Computed values

| crystal | space group | functional | remark | result |
|---|---|---|---|---|
| TiSi$_3$C$_4$ | P3m1 | DFT (PBE) | without LO-TO splitting | highest optical phonon frequency at Γ 840 1/cm |
| CrFe2As6 | P2/m | DFT (PBE) | - | volume per atom 16 Å³ per atom |
| Ca2NH | P-3m1 | DFT (PBEsol) | - | static relative permittivity 17 |
| PbZrO3 | Pnma | DFT (PBEsol) | - | maximum first-shell Zr–neighbour separation r$_{max}$ 2.102 angstrom |